Computed values

Compound  System  Theory  Remark  Result
IrCl3* + Si(CH3)3* → IrCl2* + SiCl(CH3)3* on Ir(111)  -  RPBE//rev-vdW-DF2  this method puts whole depositions too far uphill; a bond is so stretched that an adsorbate may be little more than its pieces  reaction energy at infinite separation of the adsorbed species -0.01 eV
loss of one Cl atom from adsorbed SiH2Cl to the surface, forming SiH2* and Cl*, on Si-terminated MoSi2(112) in the tetragonal phase  -  optB88-vdW//rev-vdW-DF2  not checked against measurements  reaction energy at infinite separation of the adsorbed species -0.38 eV
elementary step CH3C* → CH3* + C* on NiAl(110) with mixed Al/Ni termination  -  rev-vdW-DF2  not checked against measurements  reaction energy at infinite separation of the adsorbed species 0.69 eV
phosphosilicate glass with one P to eight Si (modelled as Si32P4O74)  reaction Si-O + HBr → Si-Br + H-O of one molecule with one Si-O bond, at one 1.63 Å bond picked for a low transition state, with the attacked Si bonded to 4 O, and the leaving O to 2 Si at an angle of 126° to the bond  r²SCAN on r²SCAN+rVV10 geometries  the same calculation in r2SCAN+rVV10 missed its lab check on reaction energies; the glass is a bond-switching model; the attacked bond doesn't fully break  energy of the product minus that of the free molecule plus the empty glass 0.62 eV